First-principles data

- scandium zirconium tantalum oxide (ScZrTaO₆) (space group P4₂nm), (100) face, 7.2 Å thin film: TM VBM depth below vacuum 7.5 eV
- (001)-oriented tetragonal caesium perrhenate surface (space group I4₁/amd), 7.3 Å thin film: r²SCAN VBM depth below vacuum 7.6 eV